Calculated properties

formula, method, remark, log₁₀ of the forward rate constant kf (s⁻¹) at 200 °C, log₁₀ of the forward rate constant kf (s⁻¹) at 300 °C, log₁₀ of the forward rate constant kf (s⁻¹) at 400 °C, base-10 logarithm of the per-site reverse rate constant in s⁻¹ at 300 °C and unit coverages
decomposition of adsorbed CH3CC to adsorbed CH3C and adsorbed atomic carbon on the Ru(10-11) surface, harmonic transition-state theory on optB88-vdW//rev-vdW-DF2, the same calculation in rev-vdW-DF2 missed its lab check on barriers, 6.4, 7.6, 8.5, 0.4
decomposition of surface-bound MoO2F to surface-bound MoO2 and fluorine adatom on Mo(110), harmonic transition-state theory on rev-vdW-DF2, this method missed its lab check on barriers, 5.1, 6.3, 7.1, 7.7